Simulation summary

When Hf<sub>3</sub>B [Pnma] is calculated with r²SCAN, the enthalpy of formation is -0.30 eV per atom.
We ran r²SCAN on BaSrHfTiO<sub>6</sub> [F-43m] and found that its enthalpy of formation is -3.54 eV per atom.